| Crystal | Space group | System | Functional | Result |
|---|---|---|---|---|
| KNbSe2 | R3m | (11-20) surface | r²SCAN+rVV10 | γ_surf 0.60 J m-2 |
| Cd4S3Br2 | I-4m2, #119 | - | r²SCAN+rVV10 | magnetization M 0.00 Bohr magnetons per atom |
| NaNi2AlO6 | Pmm2, #25 | - | r²SCAN+U+rVV10 | crystal density 3.94 g cm⁻³; decomposition energy (negative if stable) 54 meV per atom |
| WBS4 | P1, #1 | - | HSE06+D3 | theoretical smallest direct band-gap energy E_g,dir 2.50 eV; theoretical E_g (with SOC) 2.21 eV; crystal density 4.90 g cm⁻³; decomposition energy (negative if stable) 24 meV per atom |